Mg2ZnO3 (Immm) (at 8 GPa) was studied in LDA, where its computed lowest direct band-gap energy E_dir equals 3.946 eV.

CaGeAs2O8 (C2/m, monoclinic) was studied in MACE-MPA-0 (machine-learned potential) (remark: without LO-TO splitting), where its highest phonon wavenumber at q = 0 (without LO–TO splitting) equals 894 cm-1.

Ga2SeI4 (I4/mmm) was studied in LDA, where its heat of formation equals -0.41 eV atom⁻¹.

RbC2O2 (C2/m, monoclinic) (cell parameters taken from CsC2O2) was studied in HISS+SOC, where its computed band gap equals 4.76 eV.

In2BNP2 (Cm) was studied in PBEsol, where its average distance from the In site to the atoms in its nearest-neighbour shell equals 2.197 Å.

LuLi2GaS4 (I-4, tetragonal) was studied in PET-OMat-S (machine-learned potential), where its second-order elastic constant C44 equals 18.68 GPa, its ν (Hill average) equals 0.337, its speed of sound (longitudinal, polycrystalline) equals 4.003 km/s, its S-wave velocity of the polycrystalline material equals 1.985 km/s and its Debye temperature from elastic constants equals 234.4 K.

MnP-type nickel monosilicide (+2% biaxial strain parallel to (100)) was studied in HSE03, where its computed band gap equals 0.00 eV. As measured, unstrained NiSi (Pnma) has a band gap of 0 eV (metallic, no gap).

Within r²SCAN, InGa2Al3As4Sb2 (Cm) (-3% uniaxial strain along [100]) is found to have an a-axis lattice constant of 15.04 Å, a b-axis lattice constant of 4.191 Å, a c-axis lattice parameter of 10.06 Å, a crystal density of 4.787 g/cm³, an average distance from each atom to its closest neighbor of 2.495 Å and a shortest bond length from Sb to its first coordination sphere of 2.577 Å.

InGa4As2Sb3 (R3m) was studied in rev-vdW-DF2 (remark: doubtful: it includes the strain energy of another functional's geometry), where its heat of formation equals -0.16 eV atom⁻¹.

Within PET-OMat-S (machine-learned potential), CsScSeTe (R3m, rhombohedral) (remark: without LO-TO splitting) is found to have a highest phonon wavenumber at q = 0 (without LO–TO splitting) of 238 cm-1.

Zn3Ta2O8 (Cmce, orthorhombic) was studied in r2SCAN+D3(BJ)-ATM (remark: doubtful), where its hole effective mass mh* harmonically averaged over directions equals 2.701 m_0.

Sr2Au2Zn3Si3 (C2, monoclinic) was studied in r²SCAN, where its atomic volume equals 19.9 Å3/atom.